Simulation summary

Compound  Space group  System  Functional  Remark  Result
amorphous phase of In-Ga-Zn-O with 1:3:6 cation stoichiometry  -  O atom (bonded to 1 Ga and 3 Zn at 1.88 to 2.11 Å), defect-free, quenched sample 5  LAK on r²SCAN geometries  such values missed their lab check; a learned potential made the glass  ¹⁷O QCC (C_Q) -1.74 MHz
ferroelectric NbLiO$_3$  R3c, no. 161  substitutional rhenium on the niobium site (Re$_{\mathrm{Nb}}$)  hybrid DFT (HSE06)  -  emission FWHM at 300 K for hole capture in charge state +1 0.75 eV
hexagonal La$_2$O$_3$  P$\bar{3}$m1, no. 164  hydrogen–silicon complex (H$_{\mathrm{i}}$–Si$_{\mathrm{La}}$), charge -2, C1 symmetry, local vibrational mode: the 2nd highest of 5  PBEsol at r²SCAN's lattice  the structure may be metastable in r2SCAN  harmonic frequency ω 865 cm^-1
antipolar orthorhombic (Pbca) HfO2 with Ba on 6.25% of the cation sites and compensating vacancies on 3.12% of the O sites  -  clamped to the polar phase's (001) plane at 0% biaxial strain, in its own lowest orientation, one quasi-random Hf30Ba2O62 cell  r²SCAN+rVV10  not checked against measurements  minimum pseudocubic lattice parameter 5.013 Å; median of the three pseudocubic lattice parameters 5.101 Å; largest pseudocubic lattice parameter 5.278 Å
free-standing ZrO$_2$ slab (parent phase: monoclinic P21/c, orientation: ($\bar{1}$11), cation layers: 6)  -  bare, doped with 1 Zn for Zr and 1 O vacancy per 44 Å² cell, dopants in the second cation layer  PBEsol on r²SCAN+rVV10 geometries  the same calculation in r2SCAN+rVV10 missed its lab check  segregation energy from the film center, negative if favorable -0.475 eV per Zn
amorphous-state ZrF$_4$  -  reaction Zr* + TMEDA(g) → Zr(TMEDA)* (TMEDA = tetramethylethylenediamine) at a top Zr atom (originally bonded to 6 F), 1.39 nm² cell  rev-vdW-DF2//r²SCAN+rVV10  not checked against measurements; one site of one small amorphous model  reaction energy of the ligand's uptake -2.14 eV
wurtzite AlN  P6$_3$mc, no. 186  oxygen–boron complex (O$_{\mathrm{N}}$–B$_{\mathrm{Al}}$), charge 0, spin 1/2, about Cs symmetry, nucleus: Al with 4 N at 1.87 to 1.92 Å, 3.09 Å from the atom with the most spin, mean of 2 alike  DD-PBE0 on HSE06 geometries  the isotropic part lacks core polarization  isotropic ²⁷Al HFCC 15.2 MHz; ²⁷Al dipolar hyperfine coupling b (A$_∥$ = a$_{iso}$ + 2b) 1.17 MHz
otherwise H-covered Si(110)  -  gain peak (mostly the symmetric Si-H stretch of SiH2 bonded to Cl and Si) in the infrared difference spectrum (after less before, reacting groups only, field normal to the surface, 20 cm-1 line width) of the step SiH2Cl2(g) → SiH2Cl* + Cl* (at two bonded surface atoms (bare Si and bare Si)), 1.3 nm² cell  r²SCAN+rVV10  not checked against measurements; the product may have lower forms  increase in infrared intensity per cell (equivalent single line of the same height) 1.8 km/mol
fluorinated β-Ga$_2$O$_3$(010) with 11.6×10¹⁴ F/cm²  -  ligand transfer F* + SiH2Cl2 → Cl* + SiH2FCl, which hands Cl to a top Ga atom (originally bonded to 3 F and 2 O), 1.37 nm² cell  r²SCAN+rVV10  the ligand ends on another atom; the surface is metastable, as it has a lower form  ZPE correction to the reaction energy (separated reactants → separated products) 0.01 eV
2×1-reconstructed Si(001) surface with its top layer of Ge, otherwise clean  -  reaction SiHCl* → SiCl* + H* (decomposition of an adsorbed fragment; the group's H moves to a surface Ge atom that is two bonds from its site) bridging the two atoms of one dimer (Ge and Ge), 2.36 nm² cell  rev-vdW-DF2//r²SCAN+rVV10  not checked against measurements  energy of reaction 0.20 eV
amorphous In-Ga-Zn oxide (In:Ga:Zn = 4:1:1)  -  O atom (of a hydroxyl; neighbours Ga at 1.92 Å (which has 5 O), In at 2.08 Å (5 O); H at 0.980 Å; 0.98 Å from the defect) at interstitial H (charge +1; as a hydroxyl; nearest metals Zn at 2.3 Å, Ga at 2.5 Å, In at 2.6 Å, In at 3.4 Å and In at 3.4 Å)  LAK with a full core hole on r²SCAN geometries  such values missed their lab check; a learned potential made the glass; includes a lasting rearrangement of the glass  ΔE$_{onset}$ (O K-edge XAS, relative to the same atom without the defect) 2.20 eV; O K-edge absorption centroid shift relative to the same atom without the defect 1.15 eV
titanium-doped Hf$_{0.25}$Zr$_{0.75}$O$_2$ in the polar Pca2_1 phase, Ti on 3.12% of cation sites  -  stress-free, one quasi-random Zr24Hf7TiO64 cell  hybrid DFT (HSE06)  not checked against measurements  theoretical band gap (counting any defect levels) 4.80 eV
corundum (Al$_2$O$_3$)  -  hydrogen–calcium complex (H$_{\mathrm{i}}$–Ca$_{\mathrm{Al}}$), charge -1, spin 1/2, about C1 symmetry, nucleus: O with 3 Al at 1.84 to 1.92 Å, 1 H at 2.00 Å and 1 Ca at 2.29 Å, 2.0 Å from the atom with the most spin  hybrid DFT (HSE06)  this charge is never the stable one  isotropic hyperfine interaction with the oxygen-17 nucleus -51.5 MHz; anisotropic part b of the ¹⁷O hyperfine interaction (A∥ = a$_{iso}$ + 2b) -13.6 MHz; ¹⁷O quadrupole coupling constant 3.28 MHz; electric field gradient asymmetry parameter 0.63; site spin magnetisation (Voronoi-cell integration) 0.074 electrons; PAW-sphere s spin population of the atom 0.006 electrons
amorphous phase of In-Ga-Zn-O with 1:2:1 cation stoichiometry  -  17 O atoms (those within 4 Å of the defect) at an O vacancy holding two H (charge 0; as two H on metals; the missing O was bonded to 2 Ga and 1 Zn; nearest metals Ga at 1.7 Å, Zn at 2.6 Å, Ga at 2.6 Å, Ga at 3.1 Å and Ga at 3.1 Å)  DFT (r2SCAN)  not checked against measurements; a learned potential made the glass; includes a lasting rearrangement of the glass  mean O 1s ΔBE (initial state, same atoms, defective minus defect-free) -0.05 eV
a free-standing (010) film of 6 cation layers cut from polar orthorhombic (Pca21) Hf0.5Zr0.5O2  -  polar axis c, Hf and Zr in alternate planes, 2×1 cell, bare, doped with 1 Ti for Hf per 53 Å² cell, dopants in the middle layers  r²SCAN on r²SCAN+rVV10 geometries  not checked against measurements  E$_{sol}$ (from rutile TiO$_2$, releasing m-HfO$_2$) 0.017 eV per Ti; absolute difference in vacuum-level step between the doped and undoped films 0.20 eV
ferroelectric Pca2_1 Hf$_{0.5}$Zr$_{0.5}$O$_2$(001) film sandwiched between O-terminated RuO$_2$(100) electrodes under short-circuit conditions  -  8 cation planes thick, ordered alloy, rutile RuO2 strained to fit the film, abrupt single-domain model, polarization counted from cubic fluorite, with 1/2 O removed and 1/2 N added for each outermost cation at its top interface, polarized away from the top interface  PBEsol on r²SCAN+rVV10 geometries  not checked against measurements; an electrode reconstructed; an energy is sensitive to spin; the reference film became distorted at an interface; includes any change in the interface's reconstruction  energy change from the stoichiometric interface (relative to O2 and N2 at 0 K, uncorrected) 2.48 eV per O replaced
MoH2Cp2 adsorbed on Mo(321) precovered with 10.8 H per nm²  -  1.67 nm² cell  rev-vdW-DF2  this method missed its lab check on clean surfaces; an adsorbate's ring lies on the surface, and has nearly left its metal; it may split as it lands  change in adsorbate binding energy from the clean surface (positive = weakened, negative = strengthened) 1.42 eV
monoclinic ZrO2  P21/c  Os on Zr's site, charge +1, spin 3/2, about C1 symmetry, nucleus: O with 1 Os at 1.94 Å and 2 Zr at 2.23 to 2.25 Å, 1.94 Å from the atom with the most spin  hybrid DFT (HSE06)  -  ¹⁷O principal hyperfine coupling constant (smallest in magnitude) -4.73 MHz; intermediate-magnitude principal value of the ¹⁷O hyperfine tensor 6.81 MHz; ¹⁷O principal hyperfine coupling constant (largest in magnitude) -13.7 MHz; core-polarization contribution to the ¹⁷O isotropic hyperfine coupling constant 7.26 MHz
MoCl$_4$/Si$_2$H$_6$ thermal ALD of MoSi$_2$ on Mo/Si-terminated tetragonal MoSi$_2$(110)  -  doses: 10 Pa for 2 s then 100 Pa for 10 s, with 5 s purges  a mean-field microkinetic model on RPBE//rev-vdW-DF2 (worse than guessing on published processes)  this model missed its lab check; self-limited growth  net Mo GPC at 200 °C 2.8 atoms/nm²; net Si GPC at 200 °C 5.5 atoms/nm²
free-standing Hf$_{0.5}$Zr$_{0.5}$O$_2$ slab (parent phase: monoclinic P21/c, orientation: ($\bar{1}$11), cation layers: 6)  -  Hf and Zr in alternate planes, bare, doped with 2 Lu for Hf and 1 O vacancy per 44 Å² cell, dopants in the outermost cation layer  LDA on r²SCAN+rVV10 geometries  the same calculation in r2SCAN+rVV10 missed its lab check  Lu segregation energy from the middle of the slab, negative values favourable -0.863 eV per Lu
clean GaN(10$\bar{1}$0) surface  -  ordered monolayer of the thiol C6H6S (R-SH → RS* + H*, R = phenyl, H* on a surface anion), 3.04 molecules per nm², 1 per cell  optB88-vdW on rev-vdW-DF2 geometries  not checked against measurements  monolayer formation energy per molecule from the uncoated substrate and the vapor (negative values favorable) -3.20 eV
wurtzite BeO  -  vacancy–boron complex (V$_{\mathrm{O}}$–B$_{\mathrm{Be}}$), charge +1  DFT (r2SCAN)  such values missed their lab check, which had only other elements; functionals differ on Be's initial-state shifts  mean initial-state Be 1s binding energy shift of 3 atoms at 2.1 Å from the defect centre, relative to the pristine crystal 0.96 eV; mean initial-state Be 1s binding energy shift of 2 atoms at 3.4 Å from the defect centre, relative to the pristine crystal 0.76 eV
RuCl2(CO)3* → RuCl(CO)3* + Cl* on H-precovered, Al-terminated RuAl(100) (13.0 H/nm²)  -  periodic surface cell of 1.07 square nanometres  harmonic transition-state theory on rev-vdW-DF2  this method missed its lab check on clean surfaces' barriers; the layer rearranges into a higher form than its reference, and a lower one may exist; it may split as it lands; may be too fast, as any rise to the separated fragments isn't counted  log10(k$_1$/s⁻¹), forward step, T = 200 °C 10.1; log10(k$_1$/s⁻¹), forward step, T = 300 °C 10.5; log10(k$_1$/s⁻¹), forward step, T = 400 °C 10.8
AlRh  Pm$\bar{3}$m, no. 221  vacancy-mediated cobalt diffusion, on Al's site, paired with a vacancy of Al  RPBE on r²SCAN geometries  not checked against measurements; activation energies built on it missed their lab check  activation energy for migration in three dimensions 2.23 eV; E$_{saddle}$,max (solute hops) − E$_{min}$ (solute–vacancy pair) 2.23 eV
a-In-Ga-Zn-O (In:Ga:Zn = 2:1:2) containing an Cl_i defect  -  at a site where it rests at charge -1 as a chloride ion, with Cl bonded to Zn at 2.36 Å, In at 2.58 Å, In at 2.83 Å, Fermi level at the conduction band minimum, against ½Cl2  HISS  a learned potential made the glass; not checked against measurements; one site in one model; includes a lasting rearrangement of the glass  ΔE$_f$ (charge -1) -2.26 eV
HfZrO4  Pc  W on Hf's site next to a vacancy of O, polar orthorhombic phase, Hf and Zr in alternate (001) planes, charge 0, spin 1, on the O site with 2 Hf and 2 Zr at a mean 2.19 Å, about C1 symmetry, nucleus: Hf with 6 O at 2.01 to 2.22 Å, 3.52 Å from the atom with the most spin  PBEsol on HSE06 geometries  -  site spin magnetisation (Voronoi-cell integration) -0.002 electrons
ferroelectric Pca2_1 ZrO$_2$(001) film sandwiched between N-terminated HfN(111) electrodes under short-circuit conditions  -  8 cation planes thick, rock-salt HfN strained to fit the film, abrupt single-domain model, polarization counted from cubic fluorite  LDA on r²SCAN+rVV10 geometries  the same calculation in HSE06 missed its lab check; an electrode reconstructed  φ$_{Bn}$ at the interface where P points from the electrode into the film 1.68 eV; electron injection barrier at the electrode to which the polarization points 1.87 eV; E$_F$ − E$_V$ at the interface that the polarisation points away from 2.13 eV; hole barrier height for polarization directed toward the interface 1.94 eV
CO$_2$ on a free-standing WS$_2$ monolayer  -  coverage 0.72 per nm², intact  r²SCAN+rVV10  not checked against measurements  adsorbate binding energy E$_b$ (more negative = stronger binding) -0.18 eV
wurtzite-type GaN containing 2.08 at.% substitutional phosphorus on an anion basis  -  stress-free, Ga48PN47 cell, uniform polarization reversal through the layered hexagonal structure  DFT-LDA  not checked against measurements  ferroelectric switching barrier 489.2 meV per formula unit; energy of the polarization-reversed state with respect to the starting state, for a fixed dopant arrangement 0.0 meV per formula unit; P$_{sp}$ (half the switching charge along c) 135.4 μC/cm²
a-GaZnO (Ga:Zn = 2:1)  -  Zn atom (bonded to 4 O at 1.90 to 2.14 Å), defect-free, quenched sample 5  r²SCAN with semicore states  such values missed their lab check; a learned potential made the glass  zinc-67 quadrupolar coupling C_Q 29.9 MHz
Ag  Fm$\bar{3}$m, no. 225  free-standing 0.71 nm thick (111) film, 3 atomic layers, with 6.9 N atoms/nm² adsorbed in an ordered layer on the top face  RPBE on rescaled r²SCAN geometries  -  Fermi-level DOS normalized per conductor atom 0.365 states/(eV atom)
AlCp(CH$_3$CH(CH$_2$)CH$_3$)2(ad) → Al(CH$_3$CH(CH$_2$)CH$_3$)2(ad) + Cp(ad) on CoAl(110) (Al/Co-terminated)  -  -  harmonic transition-state theory on rev-vdW-DF2  this method missed its lab check on barriers; an adsorbate's ring lies on the surface, and has nearly left its metal; the barrier may be too low, as DFT didn't follow the whole path  log10(k$_1$/s⁻¹), forward step, T = 200 °C 6.9; log10(k$_1$/s⁻¹), forward step, T = 300 °C 8.1; log10(k$_1$/s⁻¹), forward step, T = 400 °C 9.0